When an O atom (bonded to 1 In, 1 Ga and 1 Zn; 2.92 Å from the defect) at an O vacancy holding one H (charge -1; as H on metal; the missing O was bonded to 1 In, 1 Ga and 2 Zn; nearest metals Ga at 1.7 Å, Zn at 2.1 Å, In at 2.5 Å, Zn at 2.9 Å and Zn at 3.5 Å) in non-crystalline In–Ga–Zn oxide with [In]:[Ga]:[Zn] = 4:2:3 is calculated with LAK on r²SCAN geometries (remark: such values missed their lab check; a learned potential made the glass; it may ionize in a larger cell; metals trap two of the electrons, and in HSE06 such forms are almost never as stable as charge +1), the ¹⁷O QCC (C_Q) is 4.55 MHz. We ran HSE on wurtzite AlN alloyed with Sr and Ti at 25% and 25% of the cation sites, respectively (relaxed lattice parameters and positions (zero stress), one Al24Sr12Ti12N48 SQS, no configurational averaging) and found that its √(C33^D/ρ) is 7.35 km/s. When Ga_As in zinc-blende gallium arsenide (charge +1, spin 3/2, about Td symmetry, nucleus: Ga with 4 As at 2.45 to 2.46 Å, 4.72 Å from the atom with the most spin, mean of 12 alike) is calculated with HSE (remark: the ground state is unsure; the isotropic part lacks core polarization), the A_iso(⁶⁹Ga) is -4.11 MHz and the anisotropic part (A∥ − a_iso)/2 of the ⁶⁹Ga hyperfine interaction is -0.17 MHz. We ran HSE on N_O in IGZO (P2/m) (cation-ordered structure, O site coordinated by 2 Ga + 2 Zn, average distance 1.99 Å, total magnetic moment 1 μB for q = +2 and 2 μB for q = +1, metastable configuration for q = +1) (remark: one charge is never the lowest (negative U); one charge would lose its carrier to a band; such values missed their lab check) and found that its Franck–Condon relaxation energy in charge state +2 after a vertical transition from charge state +1 is 0.99 eV, its mean number of phonons emitted (Huang–Rhys factor) on relaxing in charge state +2 from the charge +1 geometry is 38, its accepting-mode phonon energy ħΩ for charge state +2, along the +2/+1 configuration coordinate is 21 meV, its accepting-mode phonon energy ħΩ for charge state +1, along the +2/+1 configuration coordinate is 17 meV and its FWHM at 0 K of the luminescence from hole capture by a centre of charge +1 is 0.46 eV. We ran optB88-vdW//rev-vdW-DF2 on the reaction ScCp2Cl* + AlH3* → ScCp2* + AlH3Cl* on Al/Sc-terminated Al3Sc(111) (remark: this method puts whole depositions too far uphill) and found that its ΔE of reaction with adsorbates at infinite separation is 0.45 eV. When an O atom (bonded to 4 In; 3.97 Å from the defect) at interstitial H (charge -1; as a hydroxyl; nearest metals In at 2.6 Å, In at 2.6 Å, In at 2.8 Å, In at 2.9 Å and In at 3.0 Å) in non-crystalline In–Ga–Zn oxide with [In]:[Ga]:[Zn] = 10:1:1 is calculated with LAK on r²SCAN geometries (remark: such values missed their lab check; a learned potential made the glass; it may ionize in a larger cell; metals trap two of the electrons, and in HSE06 such forms are almost never as stable as charge +1; includes a lasting rearrangement of the glass), the ¹⁷O QCC (C_Q) is 1.98 MHz. We ran PW6B95-D3(BJ)//ωB97X-D3(BJ) on the protonolysis reaction WF6(g) + HCl(g) → WClF5(g) + HF(g) (remark: the same calculation in ωB97M-V missed its lab check on activation energies; part of the path wasn't followed, so the barrier may be higher) and found that its ΔH‡ (298 K, singlet path, vs. separated reactants) is 102.2 kJ mol⁻¹. When gaseous WO2Br (name: bromodioxotungsten) is calculated with ωB97M-V//ωB97X-D3(BJ), the E(cation, optimized) − E(cation, neutral geometry) is -0.51 eV and the anion energy change on optimisation from the neutral molecule's geometry is -0.17 eV. When the aqueous equilibrium [In(NH3)(H2O)5]³⁺ + NH3 ⇌ [In(NH3)2(H2O)4]³⁺ + H2O is calculated with ωB97M-V/C-PCM//B3LYP-D4 with no outer waters (remark: the same calculation in ωB97M-V/SMD missed its lab check), the log K for binding at 25 °C is 8.2. We ran transition-state theory on rev-vdW-DF2//r²SCAN+rVV10 on the reaction RuO4 → RuO3* + O* at a full inhibitor layer of ethanol (bound by EtOH → C2H5O* + ½ H2; 5.7 per nm²) on clean Ru(0001) surface (1.57 nm² surface unit cell, gas-phase pressure of 10 Pa) (remark: not checked against measurements; a higher saddle may lie on the way; from a constrained structure, not a true saddle; its electronic state is in doubt; the inhibitors move aside, over an unknown barrier; with estimated vibrations) and found that its log10 of the fraction of impinging molecules that react at 250 °C is 0.0. We ran r²SCAN on r²SCAN+rVV10 geometries on a surface O atom (bonded to 4 La; 3.4 Å below the adsorbate-free surface's top heavy atom) beside the adsorbed product of the step O-H* + MoO2Cl2 → O-MoO2Cl* + HCl on La2O3(0001) (hexagonal, hydroxylated, 10.0 OH/nm²) (areal coverage of 0.83 per square nanometer) (remark: one of several forms of this termination; the surface is metastable, as it has a lower form; the product may have lower forms; a little less sure, as it converged slowly) and found that its Q_Bader of O (final state, incl. core-hole charge) is -0.85 e. We ran LAK ΔSCF on r²SCAN geometries on a Hf atom (bonded to 5 O at 2.09 to 2.15 Å and 2 Ru at 2.86 to 3.27 Å; 2.0 Å from the defect's centre; 2.6 Å into the amorphous HfO2 from the electrode's outer plane) at an O vacancy (2.2 Å into the amorphous HfO2 from the electrode's outer plane) in a stack of amorphous HfO2 sandwiched between two Ru(0001) electrodes (remark: atoms' shifts narrowly missed their lab check; one small model of the interface; the stack has a lower, rebuilt form; includes a wider rearrangement of the stack; a final state screened by an electron from the metal, up to 1 eV under the poorly screened one; the oxide's binding energies are probably too high) and found that its ΔBE (Hf 4f, Fermi-referenced solid minus vacuum-referenced HfF4 gas) is -9.15 eV. When HI* → H* + I* on Si-terminated NbSi2(10-12) is calculated with harmonic transition-state theory on r²SCAN+rVV10//rev-vdW-DF2 (remark: the same calculation in rev-vdW-DF2 missed its lab check on barriers; the surface itself rearranges), the base-10 logarithm of the forward reaction rate constant in s⁻¹ at 200 °C is 13.0, the base-10 logarithm of the forward reaction rate constant in s⁻¹ at 300 °C is 13.1, the base-10 logarithm of the forward reaction rate constant in s⁻¹ at 400 °C is 13.1, the lg(k_rev/s⁻¹) at 300 °C, site-normalised, unit coverages is -3.1 and the log10 of the reactive sticking probability at 300 °C is 0.0. When the reaction BuSH → SBu* + H* (by S-H scission, opening one of the surface's Si-O bonds; BuSH = butanethiol) on α-cristobalite SiO2(101) with 4.9 OCH3 per nm² (1.63 nm² cell, gas at 10 Pa) is calculated with transition-state theory on HSE06-D3(BJ)//r²SCAN+rVV10 (remark: r2SCAN+rVV10 missed its lab check on sticking probabilities; the product can fall back, so it assumes a further step that takes 1 s; with estimated vibrations), the log10 of net reaction events per site per second at 150 °C, disregarding competing reactions is -28.5, the log10 of net reaction events per site per second at 250 °C, disregarding competing reactions is -25.9, the log10 of net reaction events per site per second at 350 °C, disregarding competing reactions is -24.2 and the log10 of net reaction events per site per second at 450 °C, disregarding competing reactions is -22.9. We ran harmonic transition-state theory on rev-vdW-DF2 on CH3CH(CH3)NCHCHNC(CH)CH3* dissociation to CH3CH(CH3)NCCHNC(CH)CH3* + H* on the CoAl(110) surface exposing both Al and Co (remark: this method missed its lab check on barriers; the program warned about an electronic state) and found that its base-10 logarithm of the forward reaction rate constant in s⁻¹ at 200 °C is 5.8, its base-10 logarithm of the forward reaction rate constant in s⁻¹ at 300 °C is 7.1, its base-10 logarithm of the forward reaction rate constant in s⁻¹ at 400 °C is 8.0 and its lg(k_rev/s⁻¹) at 300 °C, site-normalised, unit coverages is 1.8. We ran r²SCAN-D4//ωB97X-D3(BJ) on the gas-phase ion-pair formation e⁻ + Ni(CO)3(SMe2) → Ni(CO)2(SMe2)⁻ + CO⁺ + e⁻ (remark: not checked against measurements; the double hybrid and the other functionals disagree) and found that its Eth (thermochemical, 0 K) is 14.70 eV. We ran HSE06 ΔSCF on r²SCAN+rVV10 geometries on a surface O atom (bonded to Hf, and to Hf of the adsorbate; 0.1 Å above the adsorbate-free surface's top heavy atom) beside the adsorbed product of the step O-H* + O-Hf(MeCp)2(OMe)* → (O)2Hf(MeCp)2* + MeOH (earlier: Hf(MeCp)2Me(OMe) binds at O-H and loses Me as CH4) on (-111)-oriented monoclinic HfO2 after surface hydroxylation (2.3 × 10¹⁴ terminal and 2.3 × 10¹⁴ bridging OH groups/cm²) (areal coverage of 0.76 per square nanometer) (remark: its lab check passed, but had no case like this; the product may have lower forms) and found that its O 1s core-electron binding energy (CEBE) from the adsorbate-free substrate's vacuum level on a scale anchored to one measured line is 534.48 eV and its O 1s relative binding energy (substrate line set to zero) is -0.71 eV. We ran PBE0-D3(BJ)//ωB97X-D3(BJ) on the gas-phase dissociation TiCl(NMe2) → Ti(NMe2) + Cl (remark: not checked against measurements; a ground state's spin is unsure) and found that its bond dissociation energy at 0 K is 5.07 eV. We ran RPBE//rev-vdW-DF2 on SiH2N(CH3)2* dissociation to SiHN(CH3)2* + H* on the NiSi(111) surface exposing both Ni and Si (remark: not checked against measurements) and found that its ΔE of reaction with adsorbates at infinite separation is -0.40 eV. We ran LDA on r²SCAN+rVV10 geometries on an antipolar o-ZrO2 (100) film (Pbca, freestanding, 6 cation layers thick) (indexing cell 10.1 × 5.3 × 5.1 Å, biaxial strain: +1.5%, adsorbates: none) (remark: not checked against measurements) and found that its surface energy σ (mean of both faces, relative to the equally strained crystal) is 1.84 J/m^2, its relative energy (unstrained monoclinic P21/c bulk taken as zero) is 598.0 meV per cation, its parent-crystal energy at the film's strain, referenced to the bulk monoclinic P21/c phase at zero strain is 68.9 meV per cation and its absolute vacuum-level difference between the two surfaces is 0.00 eV. When an O atom (bonded to 1 In and 3 Ga; 3.09 Å from the defect) at an O vacancy holding two H (charge +2; as one H on metal and a hydroxyl; the missing O was bonded to 1 In and 2 Ga; nearest metals Ga at 1.6 Å, Ga at 2.0 Å, In at 2.6 Å, Ga at 3.2 Å and Ga at 3.3 Å) in non-crystalline In–Ga–Zn oxide with [In]:[Ga]:[Zn] = 1:4:1 is calculated with r²SCAN (remark: such values missed their lab check; a learned potential made the glass), the ¹⁷O QCC (C_Q) is -2.44 MHz and the asymmetry parameter η of the electric field gradient tensor is 0.88. We ran harmonic transition-state theory on RPBE//rev-vdW-DF2 on the reaction Cu(hfac)2* → Cu(CF3C(O)CC(CF3)O)(hfac)* + H* on Al-terminated θ-CuAl2(001) precovered with 1.1 hfac per nm² (1.83 nm² cell, hfac: hexafluoroacetylacetonate) (remark: the surface itself rearranges; the layer rearranges into a higher form than its reference, and a lower one may exist; may be too fast, as any rise to the separated fragments isn't counted) and found that its base-10 logarithm of the forward reaction rate constant in s⁻¹ at 200 °C is -10.0, its base-10 logarithm of the forward reaction rate constant in s⁻¹ at 300 °C is -5.8, its base-10 logarithm of the forward reaction rate constant in s⁻¹ at 400 °C is -2.9 and its log10(reaction probability per collision from the gas) at 300 °C, site blocking by the layer ignored is -12.0. We ran r²SCAN on an In atom (bonded to 5 O; 2.67 Å from the defect) at interstitial H (charge -1; as a hydroxyl; nearest metals In at 2.7 Å, In at 2.7 Å, In at 2.8 Å, In at 3.0 Å and In at 3.1 Å) in amorphous In2O3 (remark: not checked against measurements; a learned potential made the glass; it may ionize in a larger cell; metals trap two of the electrons, and in HSE06 such forms are almost never as stable as charge +1; without the cell's charged background, about 0.2 eV higher per unit of positive charge; with the core hole its sign may differ) and found that its ΔEB(In 1s, initial state) with respect to the pristine-film In average is 0.42 eV and its initial-state ΔBE(In 1s) vs. the same atom without the defect is 0.24 eV. We ran rev-vdW-DF2 on the reaction Al(CH3CH(CH2)CH3)2(CH3O)* → Al(CH3CH(CH2)CH3)2* + CH3O* on Al-terminated Al3Ta(110) and found that its stretched Al-O bond length in the TS geometry (bond breaking) is 2.75 Å, its magnitude of the imaginary frequency at the transition state in the rigid-slab approximation is 152 cm⁻¹, its total net Bader charge of the adsorbed species in the TS geometry is -1.09 e and its ZPE difference between transition state and initial state is -0.01 eV.